Computed values

crystal, case, functional, remark, harmonic wavenumber (intensity-weighted mean) [cm-1], harmonic wavenumber with D in place of H [cm-1]
bare Rh(111), "band of the C-C stretch of CH bonded to two C and Ru (the higher in wavenumber of 2 such; 2 modes per cell) at the reacting site after the step RuCp2 → Ru(C5H5)* + C5H5*, 1.0 nm² cell", r²SCAN+rVV10, such values missed their lab check in r2SCAN+rVV10; the product may have lower forms, 1371, 1338